When Hf2Sb3Sc3 (P63/mcm, hexagonal) is calculated with r2SCAN+rVV10, the crystal density is 8.02 g/cm^3, the E_hull (compound itself excluded from the hull) is 29 meV/atom, the atomization energy per atom is 5.14 eV atom⁻¹ and the DOS at E_F is 0.48 per eV per atom. When Be2MnRh (Fm-3m, cubic) is calculated with r2SCAN, the crystal density is 6.92 g/cm^3, the E_hull (compound itself excluded from the hull) is 4 meV/atom, the atomization energy per atom is 4.56 eV atom⁻¹ and the DOS at E_F is 0.25 per eV per atom. When LiRbTe2Zn (I-4m2, tetragonal) is calculated with r2SCAN+rVV10, the crystal density is 4.71 g/cm^3, the E_hull (compound itself excluded from the hull) is -34 meV/atom and the atomization energy per atom is 2.84 eV atom⁻¹. When AlO3Sm perovskite is calculated with r2SCAN, the crystal density is 7.17 g/cm^3 and the E_hull (compound itself excluded from the hull) is -39 meV/atom. In experiments on it, the density is 7.18 g/cm³ (perovskite).